formula	method	remark	0 K thermochemical threshold energy [eV]
electron-induced dipolar dissociation of gaseous TeBr(NH2) into TeBr⁺ and NH2⁻	B2GP-PLYP-D3(BJ)//ωB97X-D3(BJ)	not checked against measurements	10.24